r²SCAN+rVV10 gives an unsupported (001) nanosheet comprising 5 cationic layers of m-Hf0.5Zr0.5O2 (P21/c) (Hf and Zr in alternate planes, bare) (remark: not checked against measurements) an effective coordination number in cation layer 1 (counted from the face with the higher vacuum level) of 4.9, an effective coordination number in cation layer 2 (counted from the face with the higher vacuum level) of 6.3, an effective coordination number in cation layer 3 (counted from the face with the higher vacuum level) of 6.5, an effective coordination number in cation layer 4 (counted from the face with the higher vacuum level) of 6.2 and an effective coordination number in cation layer 5 (counted from the face with the higher vacuum level) of 4.9.
r²SCAN+rVV10 gives a free-standing (011) slab of polar orthorhombic (Pca21) HfO2 with 8 cation layers (polar axis c, with 1 × (F⁻ added on the positive face and H⁺ added on the negative face) per 37 Å² cell) (remark: not checked against measurements) an effective coordination number in cation layer 1 (counted from the polarization's positive face) of 5.5, an effective coordination number in cation layer 2 (counted from the polarization's positive face) of 6.5, an effective coordination number in cation layer 3 (counted from the polarization's positive face) of 6.8, an effective coordination number in cation layer 4 (counted from the polarization's positive face) of 6.7, an effective coordination number in cation layer 5 (counted from the polarization's positive face) of 6.8 and an effective coordination number in cation layer 6 (counted from the polarization's positive face) of 6.7.
r²SCAN+rVV10 gives a free-standing (-111) film of 8 cation layers cut from monoclinic (P21/c) ZrO2 (with 4 H2O taken up on each face per 44 Å² cell) (remark: not checked against measurements; some molecules are loosely bound and turn easily; sensitive to the arrangement of H) an effective coordination number in cation layer 1 (counted from the face with the higher vacuum level) of 6.7, an effective coordination number in cation layer 2 (counted from the face with the higher vacuum level) of 6.8, an effective coordination number in cation layer 3 (counted from the face with the higher vacuum level) of 6.7, an effective coordination number in cation layer 4 (counted from the face with the higher vacuum level) of 6.7, an effective coordination number in cation layer 5 (counted from the face with the higher vacuum level) of 6.7 and an effective coordination number in cation layer 6 (counted from the face with the higher vacuum level) of 6.7.
r²SCAN+rVV10 predicts that a free-standing (11-20) film of 6 cation layers cut from α (corundum, R-3c) Al2O3 (indexed on a 4.8 × 4.8 × 13.0 Å cell, with 2 × (O replaced by NH) on each face per 36 Å² cell) (remark: not checked against measurements) has an effective coordination number in cation layer 1 (counted from the surface, mean of both faces) of 4.7, an effective coordination number in cation layer 2 (counted from the surface, mean of both faces) of 5.8 and an effective coordination number in cation layer 3 (counted from the surface, mean of both faces) of 5.8.